Simulation summary

We ran r²SCAN+rVV10 on the reaction O-AlMe(OiPr)* + H2O → O-Al(OH)(OiPr)* + CH4 (co-reactant's ligand exchange; following O-H* + AlMe2(OiPr) → O-AlMe(OiPr)* + CH4; the grafted Al is bonded to one O and one OH of the surface) on hydroxylated hexagonal La2O3(0001) at a coverage of 10.0 OH per nm² (1.20 nm² supercell) and found that its length of the newly formed Al-O bond in the product is 1.74 Å and its length of the newly formed H-O bond in the product is 0.97 Å.

We ran r²SCAN+rVV10 on the reaction O-AlMe2* + H2O → O-AlMe(OH)* + CH4 (co-reactant's ligand exchange; following O-H* + AlMe3 → O-AlMe2* + CH4; the grafted Al is bonded to two O and one OH of the surface) on hydroxylated monoclinic HfO2(001), with 7.6 bridging OH per nm² (1.06 nm² cell) and found that its new Al-O bond length in the product is 1.74 Å.